DFT results

We ran RPBE ΔSCF on r2SCAN+rVV10 geometries on a C atom (bonded to H and 2 C, and to Mo of the surface; C-C 1.48 to 1.50 Å, C-surface Mo 2.15 Å) of intact adsorbed Mo(C6H6)2 on pristine molybdenum (110) substrate (coverage 0.89 per nm²) (remark: not checked against measurements; partly dissociated, with a bond stretched by over 18%) and found that its core-level C 1s binding-energy shift (relative to C bonded to H, 2 C and Mo in gaseous Mo(C6H6)2, after adding the adsorbate-free surface's work function) is -1.85 eV. We ran transition-state theory on RPBE with r2SCAN+rVV10's prefactor on an isolated Pt adatom on Ir(111) under 1.5% biaxial compressive strain (remark: not checked against measurements) and found that its adatom hop rate per path along the easy diffusion direction at 25 °C is 1e+08 s⁻¹, its adatom hop rate per path along the easy diffusion direction at 100 °C is 7.1e+08 s⁻¹, its adatom hop rate per path along the easy diffusion direction at 250 °C is 6.6e+09 s⁻¹ and its adatom hop rate per path along the easy diffusion direction at 400 °C is 2.3e+10 s⁻¹. When HCOO on (0001)-oriented ruthenium with a preadsorbed MeCp density of 1.9 × 10¹⁴ cm⁻² (1.59 nm² cell) is calculated with RPBE//rev-vdW-DF2 (remark: the same calculation in rev-vdW-DF2 missed its lab check on clean surfaces), the formation energy referenced to gas-phase H<sub>2</sub>O, CH<sub>4</sub> and H<sub>2</sub> is 1.51 eV. When the band of the twist of BH2 bonded to Si and Sn (mixed with the bend of SiH bonded to B, two Si and Sn; one mode per cell) at the reacting site after the step BH3(g) → BH2* + H* (at the two atoms of one dimer (bare Si and bare Sn)) on clean Si(001)-2×1 (2.4 nm² cell) is calculated with r2SCAN+rVV10 (remark: the product may have lower forms), the ω<sub>harm</sub> is 659 cm⁻¹ and the harmonic frequency with H replaced by D is 494 cm⁻¹. When an added O atom (bonded to 6 Ti at 2.06 to 2.15 Å; 2.0 Å into the electrode from the electrode's outer plane) at O on C's site (2.0 Å into the electrode from the electrode's outer plane) in a stack of amorphous HfO2 between Ti3AlC(001) electrodes is calculated with PBEsol ΔSCF on r2SCAN geometries (remark: atoms' shifts narrowly missed their lab check; one small model of the interface; the stack's own moments are left out; the shift's zero is unsure by a few tenths of an eV; includes this model's interface dipole), the O 1s BE shift (reference: mean peak position in defect-free amorphous HfO<sub>2</sub>, 3–5.5 Å from the metal) is 0.97 eV, the initial-state contribution to the O 1s core-level shift relative to the average line 3 to 5.5 Å from the metal in defect-free amorphous HfO<sub>2</sub> is 1.55 eV and the final-state term of ΔE<sub>B</sub>(O 1s) relative to the mean E<sub>B</sub> at 3–5.5 Å from the metal in defect-free amorphous HfO<sub>2</sub> is -0.58 eV. We ran r2SCAN+rVV10//rev-vdW-DF2 on CH on Si-terminated NbSi<sub>2</sub>(10-12) with 2.0 N atoms per nm² preadsorbed (1.53 nm² cell) (remark: the same calculation in rev-vdW-DF2 missed its lab check on clean surfaces; the surface itself rearranges; the search may have missed a lower arrangement of the layer) and found that its formation energy w.r.t. CH<sub>4</sub>(g) + H<sub>2</sub>(g) is 0.77 eV and its ΔΔE_ads vs. clean surface (positive = weaker binding) is -0.02 eV. When the aqueous cleavage of the Si-Ge bond of Si(GeH3)(OH)2-GeH3 (a cluster model of SiGe) by HF with HCl (3 further explicit waters, etchant at 1 mol/L, its parts already together, associative path) is calculated with ωB97M-V/SMD//B3LYP-D4 (remark: this method missed its lab check; ωB97M-V's barriers for Ge and SiGe are far above those from measured etch rates), the base-10 logarithm of the per-bond Eyring rate in s⁻¹ at 25 °C and a pre-associated etchant concentration of 1 mol L⁻¹ is 0.6. We ran HSE06 on r2SCAN geometries on a Zn atom (bonded to 4 O; 3.57 Å from the defect) at interstitial H (charge -1; as H on metal; nearest metals Zn at 1.7 Å, In at 1.9 Å, Zn at 2.7 Å, Zn at 2.8 Å and Zn at 3.0 Å) in amorphous In-Zn oxide (In:Zn = 1:5) (remark: such values missed their lab check; a learned potential made the glass; usually not the lowest form at this charge; includes a lasting rearrangement of the glass) and found that its ⁶⁷Zn quadrupole coupling constant (C_Q) is 31.4 MHz. When an added Mo atom in a-GeSe (charge +6, Fermi level at mid-gap, mean over cells' lowest sites) is calculated with r2SCAN+rVV10 on r2SCAN geometries (remark: not checked against measurements; a learned potential made the glass; an electronic state is unsure), the E<sub>sol</sub> vs. bulk Mo is 3.60 eV and the solution energy with a gas-phase Mo atom as reference is -2.39 eV. When the Sn<sub>Ga</sub>-F<sub>i</sub> complex in monoclinic InGaZnO<sub>4</sub> (P2/m, #10) (with its cations ordered, net spin 1 μB at charge +1 and 0 μB at charge 0) is calculated with r2SCAN meta-GGA (remark: one charge would lose its carrier to a band), the mass-weighted structural difference ΔQ = (Σ m<sub>i</sub> ΔR_i²)^½ between charge states +1 and 0 is 4.67 amu^½ Å and the peak atomic displacement for the +1/0 charge-state pair is 0.54 angstrom. When SiH3CH3 adsorbed on Co/Si-terminated CoSi(100) precovered with 1.9 (EtCp) per nm² (1.56 nm² cell) is calculated with rev-vdW-DF2 (remark: it may split as it lands), the net Bader charge of the adsorbate is -0.07 e, the work function change upon adsorption, ΔΦ is 0.07 eV and the largest harmonic frequency of the adsorbed species is 3012 cm⁻¹. When CH<sub>2</sub>CNHCH<sub>2</sub>* → CH<sub>2</sub>CNHCH* + H* on Ni(111) is calculated with optB88-vdW//rev-vdW-DF2 (remark: the same calculation in rev-vdW-DF2 missed its lab check), the activation barrier relative to the adsorbed reactant is 0.62 eV. We ran r2SCAN meta-GGA on a Zn atom (bonded to 4 O; 2.57 Å from the defect) at interstitial H (charge +1; as a hydroxyl; nearest metals Zn at 2.4 Å, Zn at 2.4 Å, Zn at 2.6 Å, In at 2.6 Å and In at 2.9 Å) in amorphous InZnO_x (In/Zn = 1/3) (remark: such values missed their lab check; a learned potential made the glass) and found that its ⁶⁷Zn quadrupole coupling constant (C_Q) is 22.9 MHz and its quadrupolar asymmetry is 0.19. When the gas-phase ion-pair formation e⁻ + MnCp(C2Me2)(CO) → MnCp(C2Me2)⁻ + CO⁺ + e⁻ (C2Me2: 2-butyne) is calculated with B2GP-PLYP-D3(BJ)//ωB97X-D3(BJ) (remark: not checked against measurements; a ground state's spin is unsure; spin-contaminated; an electronic state is unsure), the reaction threshold energy from thermochemistry at 0 K is 14.88 eV. When the gas-phase protolysis Co(tmeda)Cl2 + CH3CH(CH3)OH → Co(CH3CH(CH3)O)(tmeda)Cl + HCl (tmeda: tetramethylethylenediamine) is calculated with r2SCAN-D4//ωB97X-D3(BJ) (remark: the same calculation in ωB97M-V missed its lab check on transition metals' reaction enthalpies), the enthalpy of reaction at 298 K is 81.0 kJ mol⁻¹. When vacancy-assisted Cr migration in cubic RhAl (Pm-3m, #221) (on Rh's site, paired with a vacancy of Rh) is calculated with optB86b-vdW on r2SCAN geometries (remark: not checked against measurements), the vacancy–solute binding energy, positive for attraction is 0.08 eV.